Computed values

Task: estimate the vdW-DF2 result for BaGa2Se4 (Cccm) ((010) in-plane biaxial strain of +2.25%, no out-of-plane cell relaxation).
Answer: hole mass (harmonic mean over directions) 0.619 m_e, energy relative to the unstrained cell 6.252 meV/atom and mean in-plane stress, positive in tension 1.349 GPa

Task: estimate the MS-B86bl result for Zr3SSe3Te2 (P3m1) (remark: doubtful: it includes the strain energy of another functional's geometry).
Answer: formation energy -1.22 eV/atom

Q: What does PET-MAD-S 1.6+D3(BJ) (machine-learned potential) give for BaSSrTe (R3m)?
A: The shear modulus (Hill average) is 24.85 GPa, the Young's modulus (Hill average) is 62.03 GPa, the elastic constant C11 is 70.79 GPa, the elastic constant C12 is 22.65 GPa, the elastic constant C13 is 29.11 GPa and the elastic constant C33 is 66.02 GPa.

Task: estimate the HSE06 result for Ca3F2Sn (Cmcm) (2 GPa).
Answer: calculated band gap 1.54 eV

Task: estimate the PBEsol result for Cs2F6Tc (P-3m1) (applied [1-100]–[0001] shear of +2.25%).
Answer: energy relative to the unstrained cell 0.289 meV/atom and shear stress 0.216 GPa

Task: estimate the r2SCAN+D3(BJ) result for C16H8N2 (P-1) (3 GPa).
Answer: hole mass (harmonic mean over directions) 1.837 m_e

Q: What does HSE03 give for KOS2V2 (P4/mmm)?
A: The largest spin moment on one atom is 1.743 μB.

Q: What does PBEsol give for CoGeNi3Pt (P3m1)?
A: The magnetic moment is 0.27 μB/atom.

Task: estimate the r2SCAN+D3(BJ) result for HfS4Se2Ti2 (Cm).
Answer: mean distance from the Hf site to its 6 nearest neighbours 2.536 Å

Q: What does GFN1-xTB (tight binding) give for Pb4Se2SnTe3 (R3m)?
A: The bulk modulus is 98 GPa.

Q: What does HSE06 give for AlGa3N2Sb2 (Pm) (remark: doubtful: it includes the strain energy of another functional's geometry)?
A: The formation energy is -0.15 eV/atom.

Task: estimate the PBEsol result for GePd2SiTi2 (P21/m) (8 GPa) (remark: doubtful: the average over energy may be far from the value at the Fermi level itself, and can even change the other way).
Answer: density of states within about 0.4 eV of the Fermi level 0.423 states/eV per atom